Relaxed structures from a DFT study of C on Si's site near the interface of nitrided SiO2 on the polar faces of 4H-SiC

They can include metastable forms and reference structures, such as a clean host or a free molecule. Learned potentials proposed many of the starting structures, and made any amorphous part.

A periodic cell (C84H3N13O62Si121, charge -1, net moment 1 μB), relaxed in r2SCAN:
283
Lattice="11.0972 0 0 -0.4268 11.089 0 -0.4669 -0.38 26.8402" pbc="T T T"
C 8.125 0.735 0.475
C 2.078 2.063 0.726
C 6.38 6.524 0.737
C 3.333 7.297 0.683
C 0.248 7.939 0.675
C 10.197 2.959 0.844
N 5.467 9.575 0.846
N 5.054 1.389 0.901
C 1.261 5.062 0.853
N 8.433 8.787 0.87
N 2.508 10.251 0.941
N 10.618 10.964 0.909
N 7.155 3.63 0.959
N 4.244 4.293 0.967
N 9.299 5.834 1.008
Si 7.176 10.033 1.196
Si 9.813 1.142 1.307
Si 6.75 1.907 1.263
Si 3.812 2.593 1.346
Si 5.078 7.866 1.26
Si 2.042 8.555 1.315
Si 10.101 9.291 1.286
Si 4.202 10.77 1.334
Si 1.639 0.325 1.36
Si 0.825 3.34 1.436
Si 8.829 4.145 1.435
Si 5.895 4.785 1.421
Si 2.994 5.523 1.41
Si 8.094 7.084 1.383
Si -0.11 6.252 1.462
C 9.75 1.14 3.223
C 6.772 1.862 3.199
C 5.039 7.784 3.185
C 2.035 8.503 3.221
C 10.172 9.242 3.206
C 7.186 10.048 3.154
C 4.195 10.742 3.233
C 1.632 0.383 3.254
C 3.766 2.598 3.252
C 0.802 3.343 3.304
C 8.878 4.098 3.303
C 5.903 4.837 3.293
C 2.928 5.571 3.285
C -0.074 6.291 3.316
C 8.022 7.065 3.266
Si 6.331 0.154 3.846
Si 6.746 8.314 3.835
Si 3.755 9.017 3.847
Si 8.888 10.497 3.833
Si 3.34 0.876 3.881
Si 0.356 1.611 3.888
Si 8.457 2.356 3.872
Si 5.484 3.091 3.874
Si 2.507 3.836 3.909
Si 10.595 4.566 3.921
Si 7.6 5.337 3.913
Si 4.629 6.072 3.891
Si 1.635 6.793 3.9
Si 9.732 7.544 3.895
Si 0.767 9.744 3.867
C 8.874 10.485 5.749
C 6.316 0.146 5.764
C 3.331 0.879 5.782
C 0.343 1.614 5.783
C 8.451 2.356 5.776
C 5.474 3.097 5.776
C 2.49 3.841 5.797
C 10.587 4.575 5.804
C 7.594 5.333 5.799
C 4.618 6.071 5.785
C 1.625 6.797 5.795
C 9.724 7.542 5.788
C 6.732 8.293 5.756
C 3.747 9.011 5.764
C 0.764 9.741 5.771
Si 1.621 0.375 6.394
Si 9.727 1.116 6.386
Si 6.745 1.864 6.404
Si 3.769 2.605 6.402
Si 0.775 3.341 6.406
Si 8.868 4.089 6.399
Si 5.888 4.829 6.41
Si 2.913 5.57 6.41
Si -0.093 6.31 6.406
Si 8.013 7.059 6.409
Si 5.031 7.792 6.404
Si 2.044 8.52 6.414
Si 10.152 9.264 6.404
Si 7.165 10.007 6.394
Si 4.181 10.736 6.399
C 1.613 0.37 8.28
C 9.717 1.11 8.273
C 6.734 1.867 8.302
C 3.762 2.608 8.288
C 0.764 3.344 8.291
C 8.854 4.095 8.278
C 5.874 4.827 8.306
C 2.905 5.569 8.294
C -0.106 6.316 8.288
C 8.007 7.052 8.309
C 5.02 7.784 8.305
C 2.033 8.517 8.319
C 10.145 9.266 8.305
C 7.154 10.001 8.297
C 4.168 10.732 8.305
Si -0.091 -0.1 8.934
Si 8.012 0.635 8.932
Si 5.024 1.371 8.936
Si 2.061 2.085 8.887
Si 10.118 2.843 8.867
Si 7.156 3.597 8.933
Si 4.169 4.333 8.944
Si 1.189 5.102 8.891
Si 9.292 5.811 8.931
Si 6.296 6.553 8.941
Si 8.436 8.779 8.938
Si 5.447 9.501 8.943
Si 3.313 7.287 8.954
Si 0.317 8.029 8.952
Si 2.457 10.241 8.952
C 10.101 2.84 10.72
C -0.095 -0.092 10.845
C 8.004 0.638 10.836
C 5.009 1.37 10.837
C 2.059 2.074 10.751
C 7.153 3.602 10.832
C 1.179 5.113 10.755
C 9.287 5.807 10.838
C 6.289 6.551 10.842
C 8.428 8.785 10.838
C 5.43 9.49 10.849
C 4.161 4.334 10.857
C 3.294 7.278 10.867
C 0.294 8.025 10.867
C 2.44 10.234 10.869
Si 0.747 3.34 11.158
Si 9.723 1.149 11.447
Si 6.714 1.877 11.45
Si 8.88 4.068 11.444
Si 8.003 7.053 11.443
Si 1.603 0.399 11.506
Si 3.719 2.605 11.464
Si 5.877 4.826 11.482
Si 2.857 5.548 11.494
Si -0.107 6.284 11.498
Si 4.999 7.759 11.5
Si 1.997 8.502 11.499
Si 10.129 9.287 11.488
Si 7.133 10.006 11.466
Si 4.155 10.73 11.471
C 0.739 3.334 12.883
C 6.69 1.888 13.322
C 8.001 7.061 13.309
C 9.73 1.176 13.351
C 3.693 2.614 13.373
C 8.907 4.054 13.366
C 5.906 4.834 13.397
C 2.826 5.511 13.434
C 4.97 7.73 13.427
C 1.969 8.492 13.388
C 10.11 9.318 13.403
C 7.112 10.016 13.358
C 4.141 10.714 13.365
C 1.593 0.419 13.498
C -0.123 6.26 13.46
Si 0.364 1.844 13.909
Si 8.409 2.363 13.946
Si 2.22 3.741 13.897
Si -0.368 4.389 13.913
Si 7.662 5.333 13.931
Si 6.255 0.168 13.97
Si 3.333 0.891 14.009
Si 5.424 3.129 14.003
Si 9.674 7.587 13.98
Si 6.702 8.268 13.984
Si 3.681 8.988 13.956
Si 8.802 10.563 13.973
Si 4.553 5.968 14.058
Si 1.571 6.741 14.11
Si 0.713 9.747 14.09
C 0.744 3.305 15.205
O 7.936 5.448 15.546
H 6.712 8.259 15.465
O 3.617 0.967 15.634
O 8.382 2.2 15.586
O 3.47 8.946 15.581
O 8.537 10.756 15.609
N 6.284 0.424 15.716
O 4.532 5.686 15.694
N 9.482 7.779 15.692
N 5.358 3.104 15.76
N 0.711 9.434 15.838
N 1.628 6.808 15.895
Si 7.904 0.772 16.236
Si 5.023 1.472 16.318
H 0.732 3.281 16.294
Si 2.113 8.459 16.337
Si 8.964 6.315 16.45
Si 4.936 4.485 16.737
O 10.344 5.446 16.702
Si 10.45 8.781 16.732
Si 0.594 6.255 17.204
O 3.751 3.901 17.73
O 0.005 7.68 17.745
O 7.876 0.902 17.816
O 6.026 5.146 17.75
O 8.175 6.727 17.764
O 4.806 1.536 17.924
O 2.531 8.505 17.872
O 9.726 9.676 17.866
Si 6.817 6.322 18.54
O 1.125 5.637 18.628
O 5.922 7.667 18.667
Si 3.875 2.618 18.75
O 0.222 0.589 18.941
O 2.454 1.935 19.135
Si 7.547 0.386 19.318
O 5.933 10.355 19.283
Si 9.919 10.418 19.296
Si 2.431 8.837 19.446
O 2.011 10.388 19.575
Si 5.515 8.832 19.734
Si 1.633 0.694 19.755
O 8.454 10.749 19.815
O 7.386 5.772 19.939
O 3.93 8.707 20.02
O 4.575 3.074 20.111
O 10.102 6.147 20.138
Si 0.642 6.324 20.067
O 1.389 7.787 20.129
O 7.426 1.718 20.216
O -0.55 9.745 20.663
Si 8.735 5.528 20.807
O 8.813 3.913 21.042
O 6.321 8.464 21.076
O 1.2 0.796 21.329
O 1.156 5.585 21.42
Si 7.81 2.694 21.475
Si 4.965 2.597 21.62
O 5.017 0.989 21.684
O 6.391 3.302 21.94
Si -0.066 10.618 21.977
O 8.51 6.305 22.198
O 7.386 10.483 22.358
Si 6.403 9.216 22.506
O 3.834 3.13 22.639
O 8.528 1.886 22.683
O 10.253 0.012 22.924
O 4.955 9.746 22.92
O 0.92 9.758 22.932
Si 1.25 5.726 23.03
Si 5.031 0.259 23.196
Si 8.701 0.378 23.253
O 3.425 0.184 23.504
Si 7.657 6.682 23.5
O 2.275 6.9 23.451
O 7.095 8.182 23.516
O 1.793 4.349 23.643
O 6.413 5.657 23.664
O -0.164 6.042 23.737
Si 3.178 3.608 24.014
Si 1.909 10.303 24.108
O 5.94 0.999 24.203
O 4.567 7.26 24.637
O 4.212 4.617 24.748
Si 5.286 5.812 24.802
O 8.611 6.618 24.793
Si 2.981 7.52 24.758
O 8.459 -0.049 24.872
O 2.577 9.058 24.89
O 2.693 2.473 25.062
Si 10.055 6.011 25.095
O 1.497 0.084 25.196
O -0.002 2.177 25.231
O 9.816 4.417 25.437
O 8.323 2.093 25.518
Si 1.467 1.621 25.688
C 8.231 0.767 25.911
Si 9.764 2.853 25.864
O 2.543 6.714 26.115
O -0.291 7.076 26.119
O 6.124 5.858 26.186
H 0.826 4.682 26.6

A periodic cell (C84H3N13O62Si121), relaxed in r2SCAN:
283
Lattice="11.0972 0 0 -0.4268 11.089 0 -0.4669 -0.38 26.8402" pbc="T T T"
C 2.012 2.024 0.716
C 3.287 7.259 0.713
C 0.205 7.911 0.717
C 7.958 0.592 0.752
C 10.076 2.882 0.759
C 6.331 6.477 0.782
N 4.99 1.327 0.928
C 1.2 5.016 0.869
N 8.366 8.735 0.925
N 5.391 9.515 0.906
N 2.434 10.208 0.946
N 10.53 10.921 0.905
N 7.09 3.557 0.971
N 4.185 4.24 0.976
N 9.241 5.784 1.012
Si 9.641 1.046 1.31
Si 5.025 7.821 1.321
Si 10.028 9.249 1.317
Si 7.1 9.993 1.319
Si 1.551 0.278 1.37
Si 6.715 1.8 1.35
Si 3.761 2.541 1.377
Si 0.735 3.285 1.423
Si 8.747 4.092 1.435
Si 5.841 4.722 1.444
Si 2.938 5.474 1.429
Si 8.04 7.042 1.43
Si 1.987 8.515 1.354
Si 4.135 10.715 1.377
Si -0.173 6.212 1.484
C 9.691 1.097 3.24
C 4.985 7.73 3.23
C 1.986 8.462 3.247
C 10.117 9.201 3.232
C 1.57 0.344 3.26
C 6.685 1.827 3.271
C 3.701 2.555 3.27
C 0.725 3.294 3.288
C 8.823 4.043 3.303
C 5.846 4.788 3.312
C 2.872 5.528 3.298
C -0.129 6.25 3.331
C 7.971 7.011 3.303
C 7.112 9.956 3.253
C 4.132 10.696 3.267
Si 6.272 0.103 3.896
Si 3.279 0.833 3.901
Si 0.286 1.564 3.897
Si 8.394 2.304 3.895
Si 5.419 3.049 3.914
Si 2.44 3.792 3.911
Si 10.533 4.522 3.928
Si 7.548 5.284 3.931
Si 4.575 6.022 3.916
Si 1.583 6.751 3.917
Si 9.68 7.503 3.921
Si 6.691 8.251 3.899
Si 3.705 8.971 3.881
Si 0.712 9.705 3.885
Si 8.823 10.452 3.865
C 6.268 0.107 5.802
C 3.284 0.844 5.798
C 0.299 1.579 5.793
C 8.405 2.32 5.796
C 5.42 3.066 5.806
C 2.437 3.805 5.799
C 10.542 4.537 5.81
C 7.551 5.289 5.815
C 4.572 6.03 5.806
C 1.581 6.761 5.808
C 9.682 7.506 5.808
C 6.688 8.241 5.803
C 3.706 8.974 5.79
C 0.722 9.708 5.786
C 8.832 10.449 5.776
Si 1.578 0.344 6.407
Si 9.685 1.082 6.401
Si 6.699 1.831 6.422
Si 3.719 2.573 6.416
Si 0.73 3.306 6.415
Si 8.827 4.051 6.413
Si 5.844 4.793 6.43
Si 2.868 5.533 6.42
Si -0.134 6.274 6.417
Si 7.973 7.015 6.431
Si 4.987 7.751 6.431
Si 2.003 8.485 6.429
Si 10.112 9.23 6.42
Si 7.122 9.967 6.415
Si 4.136 10.702 6.421
C 1.582 0.344 8.291
C 9.688 1.084 8.285
C 6.702 1.842 8.316
C 3.727 2.583 8.3
C 0.734 3.317 8.3
C 8.826 4.068 8.289
C 5.845 4.802 8.322
C 2.874 5.54 8.304
C -0.135 6.286 8.297
C 7.98 7.021 8.325
C 4.987 7.755 8.325
C 2.002 8.49 8.331
C 10.117 9.238 8.317
C 7.124 9.973 8.314
C 4.135 10.706 8.322
Si -0.118 -0.125 8.939
Si 7.984 0.61 8.937
Si 4.993 1.348 8.943
Si 2.031 2.06 8.896
Si 10.092 2.819 8.873
Si 7.129 3.574 8.94
Si 1.161 5.075 8.899
Si 9.266 5.785 8.939
Si 8.41 8.752 8.946
Si 4.141 4.308 8.953
Si 6.27 6.528 8.951
Si 3.284 7.259 8.964
Si 0.29 8.001 8.957
Si 5.417 9.476 8.952
Si 2.427 10.215 8.961
C 10.088 2.826 10.726
C -0.107 -0.109 10.847
C 7.988 0.622 10.838
C 4.991 1.356 10.842
C 2.044 2.058 10.761
C 7.139 3.587 10.837
C 1.165 5.095 10.764
C 9.272 5.791 10.845
C 6.276 6.536 10.85
C 8.415 8.768 10.843
C 4.146 4.318 10.867
C 3.279 7.259 10.875
C 0.281 8.005 10.87
C 5.413 9.475 10.855
C 2.423 10.217 10.877
Si 0.733 3.324 11.164
Si 9.711 1.134 11.436
Si 6.7 1.863 11.441
Si 8.866 4.056 11.442
Si 7.991 7.039 11.446
Si 1.591 0.385 11.509
Si 3.705 2.591 11.47
Si 5.867 4.814 11.481
Si 2.845 5.531 11.499
Si -0.121 6.266 11.498
Si 4.987 7.744 11.497
Si 1.984 8.485 11.497
Si 10.121 9.269 11.478
Si 7.12 9.99 11.457
Si 4.139 10.717 11.468
C 0.738 3.326 12.89
C 9.73 1.167 13.335
C 6.687 1.883 13.313
C 8.003 7.058 13.316
C 7.113 10.007 13.348
C 3.693 2.611 13.385
C 8.904 4.052 13.365
C 5.91 4.834 13.397
C 2.829 5.502 13.445
C 4.972 7.726 13.42
C 1.969 8.484 13.388
C 10.12 9.308 13.39
C 4.138 10.711 13.364
C 1.597 0.416 13.509
C -0.126 6.251 13.462
Si 6.258 0.159 13.945
Si 0.36 1.836 13.911
Si 8.412 2.359 13.914
Si 2.216 3.734 13.905
Si -0.372 4.381 13.913
Si 7.667 5.332 13.935
Si 3.687 8.984 13.937
Si 8.814 10.548 13.934
Si 3.34 0.89 14.021
Si 5.43 3.133 13.988
Si 9.681 7.586 13.969
Si 6.701 8.264 13.979
Si 4.56 5.972 14.051
Si 1.57 6.733 14.095
Si 0.72 9.748 14.079
C 0.733 3.3 15.213
H 6.71 8.259 15.461
O 3.659 0.985 15.65
O 8.406 2.196 15.555
O 7.953 5.463 15.558
O 3.491 8.951 15.565
O 8.578 10.727 15.575
N 6.314 0.416 15.694
O 4.587 5.721 15.699
N 9.509 7.796 15.687
N 5.402 3.128 15.755
N 0.736 9.449 15.837
N 1.631 6.81 15.881
Si 7.947 0.752 16.156
Si 5.083 1.488 16.293
H 0.715 3.276 16.302
Si 2.134 8.454 16.3
Si 8.98 6.345 16.445
Si 5.043 4.533 16.721
O 10.347 5.469 16.744
Si -0.625 8.806 16.718
Si 0.607 6.284 17.192
O 7.982 0.859 17.73
O 6.129 5.21 17.743
O 0.032 7.716 17.743
O 3.925 3.989 17.804
O 8.207 6.822 17.759
O 2.602 8.447 17.83
O 4.941 1.565 17.916
O 9.769 9.717 17.874
Si 6.855 6.418 18.529
O 1.162 5.705 18.63
Si 4.001 2.647 18.709
O 5.921 7.734 18.707
O 0.27 0.73 18.799
O 2.512 2.054 18.861
Si 7.628 0.421 19.216
Si 10.022 10.548 19.231
Si 2.459 8.92 19.347
O 6.046 10.38 19.303
O 2.057 10.489 19.326
Si 1.728 0.823 19.497
O 9.018 -0.128 19.811
Si 5.515 8.902 19.751
O 7.333 1.805 19.994
O 7.407 5.962 19.975
Si 0.676 6.457 20.021
O 3.929 8.874 20.012
O 10.129 6.333 20.108
O 1.419 7.921 20.101
O 4.571 2.88 20.2
O 8.906 3.963 20.639
O -0.345 9.942 20.598
Si 8.804 5.598 20.705
O 1.475 1.005 21.105
Si 7.91 2.794 21.134
O 6.185 8.56 21.179
O 1.169 5.726 21.383
Si 5.134 2.66 21.686
Si 0.769 -0.281 21.815
O 6.572 3.411 21.828
O 5.466 1.086 22.029
O 7.851 10.326 22.143
O 8.738 1.888 22.208
O 8.608 6.027 22.241
Si 6.74 9.219 22.52
O 1.476 10.1 22.734
O 10.671 0.176 22.814
Si 9.105 0.437 22.776
O 4.052 3.09 22.787
Si 1.304 5.815 22.987
O 2.334 6.966 23.448
O 7.399 8.097 23.411
O 5.606 9.983 23.386
Si 5.441 0.367 23.467
O 1.88 4.39 23.457
Si 7.759 6.536 23.499
O 6.417 5.655 23.677
O -0.084 6.109 23.748
O 3.953 0.315 24.016
Si 3.197 3.679 24.029
Si 2.211 10.448 24.155
O 8.51 0.477 24.358
O 6.438 1.36 24.485
O 4.622 7.314 24.615
C 7.709 1.436 24.705
O 4.197 4.694 24.78
Si 5.311 5.86 24.835
O 8.649 6.486 24.822
Si 3.034 7.548 24.78
O 2.697 9.109 24.866
O 1.611 0.16 25.086
O 8.207 2.527 25.135
O 2.614 2.578 25.056
Si 10.148 6.032 25.115
O -0.066 2.094 25.182
O 10.003 4.432 25.437
Si 1.438 1.65 25.696
Si 9.781 2.893 25.829
O 2.563 6.747 26.111
O -0.276 7.117 26.134
O 6.12 5.875 26.216
H 0.787 4.66 26.62

A periodic cell (C84H3N13O62Si121, charge +1, net moment 1 μB), relaxed in r2SCAN:
283
Lattice="11.0972 0 0 -0.4268 11.089 0 -0.4669 -0.38 26.8402" pbc="T T T"
C 2.012 2.023 0.709
C 10.075 2.875 0.742
C 3.279 7.256 0.703
C 0.201 7.909 0.71
C 6.329 6.467 0.776
C 7.959 0.574 0.907
N 4.99 1.33 0.927
C 1.197 5.016 0.862
N 8.361 8.722 0.927
N 5.395 9.504 0.906
N 2.442 10.205 0.943
N 10.536 10.918 0.901
N 7.078 3.548 0.97
N 4.178 4.239 0.974
N 9.237 5.77 1.009
Si 9.722 1.063 1.337
Si 5.014 7.8 1.317
Si 10.031 9.238 1.326
Si 1.569 0.277 1.368
Si 6.654 1.849 1.394
Si 3.748 2.547 1.377
Si 0.743 3.288 1.417
Si 8.747 4.087 1.438
Si 5.827 4.726 1.446
Si 2.932 5.474 1.428
Si 8.036 7.019 1.432
Si 1.986 8.509 1.355
Si 7.08 9.903 1.368
Si 4.132 10.707 1.385
Si -0.174 6.208 1.482
C 9.683 1.094 3.242
C 4.983 7.725 3.225
C 1.984 8.459 3.244
C 10.116 9.198 3.23
C 1.57 0.34 3.254
C 6.688 1.817 3.282
C 3.699 2.551 3.266
C 0.723 3.292 3.281
C 8.821 4.038 3.299
C 5.844 4.783 3.31
C 2.87 5.526 3.294
C -0.131 6.247 3.326
C 7.971 7.005 3.301
C 7.112 9.956 3.266
C 4.132 10.692 3.267
Si 6.262 0.095 3.914
Si 3.278 0.83 3.906
Si 0.296 1.566 3.902
Si 8.396 2.31 3.91
Si 5.409 3.053 3.923
Si 2.438 3.791 3.913
Si 10.533 4.522 3.931
Si 7.546 5.28 3.937
Si 4.57 6.018 3.921
Si 1.581 6.748 3.92
Si 9.679 7.497 3.926
Si 6.686 8.233 3.909
Si 3.701 8.964 3.886
Si 0.714 9.701 3.89
Si 8.83 10.442 3.879
C 6.266 0.103 5.805
C 3.283 0.841 5.796
C 0.297 1.576 5.789
C 8.405 2.317 5.797
C 5.42 3.062 5.805
C 2.435 3.802 5.796
C 10.54 4.535 5.806
C 7.55 5.286 5.813
C 4.571 6.027 5.804
C 1.58 6.758 5.806
C 9.681 7.504 5.806
C 6.687 8.238 5.802
C 3.705 8.97 5.788
C 0.721 9.705 5.784
C 8.831 10.447 5.776
Si 1.576 0.34 6.412
Si 9.685 1.079 6.409
Si 6.698 1.829 6.432
Si 3.716 2.57 6.422
Si 0.728 3.305 6.419
Si 8.827 4.05 6.42
Si 5.843 4.792 6.436
Si 2.867 5.53 6.425
Si -0.134 6.271 6.421
Si 7.974 7.012 6.437
Si 4.984 7.748 6.437
Si 2.001 8.482 6.434
Si 10.113 9.226 6.427
Si 7.122 9.963 6.425
Si 4.132 10.697 6.429
C 1.581 0.342 8.289
C 9.688 1.082 8.285
C 6.702 1.84 8.317
C 3.726 2.581 8.298
C 0.733 3.315 8.297
C 8.825 4.066 8.289
C 5.844 4.799 8.321
C 2.873 5.538 8.302
C -0.136 6.284 8.296
C 7.979 7.02 8.324
C 4.986 7.753 8.323
C 2.001 8.488 8.33
C 10.117 9.236 8.316
C 7.123 9.97 8.313
C 4.133 10.704 8.322
Si -0.118 -0.127 8.944
Si 7.983 0.608 8.943
Si 4.992 1.346 8.948
Si 2.03 2.058 8.899
Si 10.092 2.818 8.878
Si 7.129 3.572 8.944
Si 1.16 5.074 8.902
Si 9.266 5.783 8.944
Si 4.14 4.306 8.957
Si 6.269 6.526 8.956
Si 3.283 7.257 8.968
Si 0.29 7.999 8.962
Si 8.41 8.75 8.951
Si 5.416 9.474 8.957
Si 2.425 10.214 8.966
C 10.088 2.825 10.726
C -0.107 -0.11 10.847
C 7.988 0.621 10.837
C 4.99 1.355 10.841
C 2.043 2.057 10.76
C 7.139 3.587 10.836
C 1.165 5.094 10.763
C 9.272 5.79 10.844
C 6.276 6.535 10.848
C 8.415 8.767 10.842
C 4.146 4.317 10.865
C 3.278 7.258 10.874
C 0.28 8.003 10.869
C 5.412 9.474 10.854
C 2.422 10.216 10.877
Si 0.732 3.323 11.167
Si 9.711 1.133 11.44
Si 6.699 1.863 11.444
Si 8.866 4.056 11.446
Si 7.991 7.038 11.449
Si 1.59 0.384 11.514
Si 3.704 2.59 11.473
Si 5.867 4.813 11.483
Si 2.844 5.529 11.502
Si -0.121 6.265 11.502
Si 4.986 7.744 11.499
Si 1.984 8.484 11.5
Si 10.121 9.268 11.482
Si 7.119 9.989 11.46
Si 4.139 10.717 11.472
C 0.738 3.326 12.892
C 9.731 1.167 13.334
C 6.687 1.883 13.312
C 8.003 7.058 13.316
C 7.114 10.006 13.347
C 3.693 2.61 13.384
C 8.904 4.052 13.365
C 5.91 4.835 13.394
C 2.829 5.502 13.444
C 4.972 7.726 13.418
C 1.969 8.484 13.387
C 10.12 9.307 13.389
C 4.139 10.711 13.364
C 1.597 0.416 13.509
C -0.127 6.25 13.461
Si 6.258 0.159 13.947
Si 0.36 1.836 13.913
Si 8.413 2.359 13.914
Si 2.216 3.734 13.907
Si -0.372 4.38 13.916
Si 7.666 5.332 13.937
Si 3.687 8.984 13.938
Si 8.814 10.547 13.934
Si 3.341 0.89 14.023
Si 5.431 3.134 13.987
Si 4.561 5.973 14.049
Si 9.681 7.586 13.971
Si 6.701 8.264 13.98
Si 1.57 6.732 14.095
Si 0.72 9.747 14.082
C 0.733 3.299 15.214
H 6.708 8.259 15.462
O 3.662 0.987 15.65
O 8.409 2.196 15.554
O 7.951 5.463 15.558
O 3.491 8.952 15.564
O 8.581 10.726 15.573
N 6.317 0.418 15.694
O 4.59 5.727 15.695
N 9.508 7.798 15.688
N 5.405 3.131 15.752
N 0.736 9.449 15.838
N 1.631 6.809 15.878
Si 7.95 0.752 16.154
Si 5.086 1.492 16.292
H 0.716 3.275 16.303
Si 2.135 8.452 16.3
Si 8.979 6.345 16.446
Si 5.043 4.538 16.716
O 10.346 5.469 16.741
Si -0.626 8.807 16.721
Si 0.606 6.284 17.189
O 7.993 0.855 17.728
O 6.125 5.211 17.745
O 0.033 7.716 17.743
O 3.915 3.996 17.789
O 8.206 6.821 17.76
O 2.608 8.436 17.829
O 4.943 1.575 17.915
O 9.769 9.719 17.879
Si 6.851 6.42 18.527
O 1.162 5.705 18.627
Si 3.994 2.658 18.695
O 5.919 7.737 18.708
O 0.262 0.738 18.807
O 2.51 2.056 18.851
Si 7.627 0.424 19.209
Si 10.018 10.553 19.233
Si 2.459 8.921 19.341
O 6.045 10.384 19.302
O 2.048 10.486 19.307
Si 1.73 0.824 19.485
Si 5.512 8.907 19.747
O 9.014 -0.121 19.821
O 7.325 1.813 19.98
O 7.404 5.966 19.976
Si 0.679 6.461 20.014
O 3.926 8.884 20.014
O 10.132 6.339 20.111
O 1.42 7.924 20.101
O 4.561 2.907 20.188
O 8.908 3.97 20.639
O -0.348 9.947 20.602
Si 8.805 5.605 20.698
O 1.498 1.002 21.1
Si 7.905 2.802 21.115
O 6.182 8.569 21.179
O 1.176 5.727 21.377
Si 5.128 2.678 21.665
Si 0.78 -0.277 21.807
O 6.571 3.414 21.821
O 5.452 1.096 22.001
O 8.726 1.885 22.192
O 8.608 6.037 22.238
O 7.885 10.3 22.157
Si 6.745 9.217 22.517
Si 9.123 0.438 22.747
O 1.479 10.097 22.736
O -0.409 0.2 22.811
O 4.056 3.098 22.784
Si 1.312 5.821 22.975
Si 5.434 0.381 23.433
O 2.351 6.964 23.443
O 7.369 8.09 23.428
O 5.627 10.01 23.386
O 1.875 4.395 23.465
Si 7.754 6.534 23.494
O 6.419 5.642 23.68
O -0.074 6.128 23.741
O 3.959 0.319 24.014
Si 3.197 3.684 24.021
Si 2.217 10.445 24.148
O 8.511 0.517 24.339
O 6.442 1.399 24.452
C 7.714 1.493 24.632
O 4.63 7.312 24.646
O 4.193 4.693 24.788
Si 5.314 5.852 24.835
O 8.649 6.486 24.818
Si 3.038 7.547 24.778
O 2.71 9.111 24.868
O 1.621 0.155 25.091
O 2.621 2.579 25.053
O 8.208 2.566 25.108
Si 10.153 6.049 25.098
O -0.06 2.095 25.175
O 10.021 4.447 25.441
Si 1.447 1.65 25.682
Si 9.793 2.908 25.806
O 2.548 6.749 26.107
O -0.282 7.13 26.132
O 6.128 5.852 26.219
H 0.789 4.664 26.614
